First-principles data

Calculations on C_Mg in Mg3CdTe4 [#215] (ordered alloy, chemical potentials referenced to the elemental phases) with rev-vdW-DF2 with HSE06 band edges (remark: not checked against measurements) yield a formation energy (E_F = E_g/2) of 6.47 eV and a most stable charge state with the Fermi level at midgap of 0.00 e.

Calculations on Bi on Se's site in MgZn7Se8 [F-43m] (an ordered alloy, on the 16e site with 4 Zn neighbours at a mean 2.47 Å, with the pure elements as reservoirs) with hybrid DFT (HSE06) (remark: not checked against measurements) yield a formation energy (E_F = E_g/2) of 3.41 eV, a most stable charge state with the Fermi level at midgap of 0.00 e, a defect formation energy ΔH_D,q (q = +2, E_F = E_V) of 2.44 eV, a defect formation energy ΔH_D,q (q = +1, E_F = E_V) of 2.66 eV, a defect formation energy ΔH_D,q (q = 0, E_F = E_V) of 3.41 eV and a defect formation energy ΔH_D,q (q = -1, E_F = E_V) of 4.71 eV.

Calculations on Zn_Nb in zeta-Nb2O5 (atoms exchanged with reservoirs of the pure elements) with rev-vdW-DF2 with HSE06 band edges (remark: not checked against measurements) yield a formation energy (E_F = E_g/2) of 7.65 eV and a most stable charge state with the Fermi level at midgap of -3 e.

With hybrid DFT (HSE06), we obtain for P_Cd in zincblende CdTe (atoms exchanged with reservoirs of the pure elements) (remark: not checked against measurements) a formation energy (E_F = E_g/2) of 3.08 eV, a most stable charge state with the Fermi level at midgap of 1 e, a defect formation energy ΔH_D,q (q = +1, E_F = E_V) of 2.29 eV and a defect formation energy ΔH_D,q (q = 0, E_F = E_V) of 3.44 eV.

With rev-vdW-DF2 with HSE06 band edges, we obtain for Fe_i in Al7BN8 [#8] (ordered alloy, chemical potentials referenced to the elemental phases) (remark: a lower state may be missing; not checked against measurements) a formation energy (E_F = E_g/2) of 3.53 eV and a most stable charge state with the Fermi level at midgap of 0.00 e.

Calculations on As_i in Bi3SbTe6 [#166] (ordered alloy, chemical potentials referenced to the elemental phases) with r2SCAN+rVV10 with HSE06 band edges (remark: a lower state may be missing; not checked against measurements) yield a formation energy (E_F = E_g/2) of 1.74 eV and a most stable charge state with the Fermi level at midgap of 3 e.

Calculations on Rh_Al in Ga7AlAs8 [#216] (ordered alloy, chemical potentials referenced to the elemental phases) with rev-vdW-DF2 with HSE06 band edges (remark: a lower state may be missing; not checked against measurements) yield a formation energy (E_F = E_g/2) of 2.12 eV and a most stable charge state with the Fermi level at midgap of 0.00 e.

Calculations on N_O in Aurivillius-phase SrBi2Ta2O9 [#36] (substitution at the 8b Wyckoff site, 1-fold coordinated by tantalum, mean distance 1.89 Å, chemical potentials set to those of the pure elements) with r2SCAN with HSE06 band edges (remark: not checked against measurements) yield a formation energy (E_F = E_g/2) of 4.46 eV and a most stable charge state with the Fermi level at midgap of 3 e.

Calculations on B_i in Zn4SeS3 [#215] (ordered alloy, chemical potentials referenced to the elemental phases) with rev-vdW-DF2 with HSE06 band edges (remark: a lower state may be missing; not checked against measurements) yield a formation energy (E_F = E_g/2) of 3.77 eV and a most stable charge state with the Fermi level at midgap of 1 e.

With hybrid DFT (HSE06), we obtain for B_As in Al2SbAs [#115] (ordered alloy, chemical potentials referenced to the elemental phases) (remark: not checked against measurements) a formation energy (E_F = E_g/2) of 3.25 eV, a most stable charge state with the Fermi level at midgap of -2 e, a defect formation energy ΔH_D,q (q = 0, E_F = E_V) of 3.83 eV, a defect formation energy ΔH_D,q (q = -1, E_F = E_V) of 4.09 eV and a defect formation energy ΔH_D,q (q = -2, E_F = E_V) of 4.59 eV.

Calculations on Be_Al in Ga3AlP4 [#215] (ordered alloy, chemical potentials referenced to the elemental phases) with rev-vdW-DF2 with HSE06 band edges (remark: not checked against measurements) yield a formation energy (E_F = E_g/2) of 0.46 eV and a most stable charge state with the Fermi level at midgap of -1 e.

Calculations on Ag_Zn in MgZnO2 [#26] (ordered alloy, chemical potentials referenced to the elemental phases) with rev-vdW-DF2 with HSE06 band edges (remark: not checked against measurements) yield a formation energy (E_F = E_g/2) of 4.20 eV and a most stable charge state with the Fermi level at midgap of 0.00 e.

Calculations on Li_Al in InAl7N8 [#8] (alloy with ordered site occupancy, 2a crystallographic site with 4 adjacent nitrogen atoms, 1.91 Å away on average, μ_i set to the energy per atom of each pure element) with rev-vdW-DF2 with HSE06 band edges (remark: a lower state may be missing; not checked against measurements) yield a formation energy (E_F = E_g/2) of 4.07 eV and a most stable charge state with the Fermi level at midgap of -2 e.

With hybrid DFT (HSE06), we obtain for interstitial Fe in rhombohedral Sb2Te3 [R-3m] (with the pure elements as reservoirs) (remark: an unsure finite-size correction; a lower state may be missing; a hybrid suits this metal reservoir poorly; not checked against measurements) a formation energy (E_F = E_g/2) of 0.68 eV, a most stable charge state with the Fermi level at midgap of 2 e, a defect formation energy ΔH_D,q (q = +2, E_F = E_V) of 0.20 eV and a defect formation energy ΔH_D,q (q = +1, E_F = E_V) of 0.62 eV.

With hybrid DFT (HSE06), we obtain for W_Ti in rhombohedral BaTiO3 [#160] (atoms exchanged with reservoirs of the pure elements) (remark: a hybrid suits this metal reservoir poorly; not checked against measurements) a formation energy (E_F = E_g/2) of 1.69 eV, a most stable charge state with the Fermi level at midgap of 2 e, a defect formation energy ΔH_D,q (q = +2, E_F = E_V) of -2.47 eV and a defect formation energy ΔH_D,q (q = +1, E_F = E_V) of 0.84 eV.

With hybrid DFT (HSE06), we obtain for Cu_i in α-Bi2Se3 (atoms exchanged with reservoirs of the pure elements) (remark: a lower state may be missing; not checked against measurements) a formation energy (E_F = E_g/2) of -0.12 eV, a most stable charge state with the Fermi level at midgap of 1 e and a defect formation energy ΔH_D,q (q = +1, E_F = E_V) of -0.54 eV.